DFT results

ZrTiSe$_2$Te$_2$ (space group Pm, no. 6), 2D slab, 2L; HSE06+D3(BJ); electronic density of states near the Fermi level (within about 0.2 eV) 0.115 states/eV per atom
BiSO (100) (space group I4/mmm, no. 139), t$_{film}$ = 7.8 Å; HSEsol+SOC; computed band gap 1.45 eV
YZn$_2$Ga (space group P6$_3$/mmc, no. 194); r2SCAN-L; electronic density of states near the Fermi level (within about 0.2 eV) 0.177 states/eV per atom
NbTe$_2$ (niobium ditelluride) (space group P$\bar{6}$m2, no. 187), 2D slab, 1 ML; r2SCAN+D3(BJ); WF 5.15 eV
Ag$_7$In$_3$ (space group C2/m, no. 12); HSE (remark: doubtful: it includes the strain energy of another functional's geometry); formation enthalpy -0.06 eV atom⁻¹
BaMgAg2In (space group I-4m2), (100) surface, 4.5 Å film; r²SCAN; WF 2.83 eV
K$_4$Hf$_5$O$_{12}$ (space group P$\bar{3}$m1, no. 164), V$_\text{K}$[0] center (site 2 of 2), 42 atoms per supercell; r²SCAN; average displacement of first-nearest-neighbor atoms away from the defect site 0.013 Å; maximum host-atom displacement 0.044 Å
TaCoNiAl (space group F-43m), (110) surface, 6.3 Å film; r²SCAN; specific surface energy 2.13 J/m^2
ZrNbAl$_4$ (space group F$\bar{4}$3m, no. 216), Ti$_\text{Zr}$ center, substituted fraction x = 1/4; HSE; electronic density of states near the Fermi level (within about 0.4 eV) 0.344 states/eV per atom
CrAuSe$_4$ (space group P2/m, no. 10), V$_\text{Au}$[0] center, 24 atoms per supercell; r²SCAN (remark: doubtful); net magnetic moment of the simulation cell (spin only) 0.001 Bohr magnetons; highest spin moment of any atom 3.058 Bohr magnetons
Hf$_3$Se$_2$ (space group I4/mmm, no. 139); rVV10; stiffness matrix element C33 55.57 GPa; stiffness matrix element C44 29.47 GPa; Hill-averaged Poisson ratio 0.217
CuCdAlS3 (space group Cm), (010) surface, 3.8 Å film; PET-OMAD-S (machine-learned potential); specific surface energy 0.42 J/m^2
LaSc$_3$I$_4$Br$_4$ (space group Cm, no. 8); r2SCAN+D3(BJ); volume 32.0 A^3/atom
TaCo$_2$Ni (0001) (space group R$\bar{3}$m, no. 166), t$_{film}$ = 12.3 Å; r²SCAN; computed band gap 0.00 eV
TiCo$_4$Cu (space group F$\bar{4}$3m, no. 216), Co$_\text{Ti}$[0] center, 24 atoms per supercell; GGA-PBEsol (remark: doubtful); electronic density of states near the Fermi level (within about 0.4 eV) 1.242 states/eV per atom; DOS spin polarization near E$_F$ -52.78 %; net magnetic moment of the simulation cell (spin only) 21.44 Bohr magnetons; highest spin moment of any atom 1.850 Bohr magnetons
W3MoO8 (space group Cm), neutral O vacancy (site 4 of 8), 36-atom cell; r2SCAN+rVV10; electronic density of states near the Fermi level (within about 0.4 eV) 0.256 states/eV per atom
NbS2, sheet; LDA; electronic density of states near the Fermi level (within about 0.4 eV) 0.528 states/eV per atom
TaPtSi (space group Pnma, no. 62); PET-OMat-S (machine-learned potential); volume 15.3 A^3/atom
TiSnS$_3$Se (space group Pm, no. 6); rev-vdW-DF2; volume 22.4 A^3/atom
Zr$_2$GaN (space group P6$_3$/mmc, no. 194), Ga$_\text{i}$[0] center, vs. pure elements, 32 atoms/cell; r²SCAN (remark: doubtful); E$_f$ -0.12 eV
Ba$_2$AuSb, thin film exposing the (110) face, ~12 Å thick, indexed on the ordered crystal's axes, outermost Sb replaced by Bi; sX-LDA; electron affinity (EA) 2.75 eV
Ga2AlAs3 (space group Cc), (010) surface, 6.9 Å film; r²SCAN; computed minimum direct band gap 1.690 eV
LaSc$_3$Al$_8$ (space group P3m1, no. 156), V$_\text{Al}$[0] center (next to 6 Al, 2 La and 4 Sc), 36 atoms per supercell; TASK; electronic density of states near the Fermi level (within about 0.4 eV) 0.517 states/eV per atom
IrPdGe (space group P4/nmm, no. 129); r²SCAN; volume 15.8 A^3/atom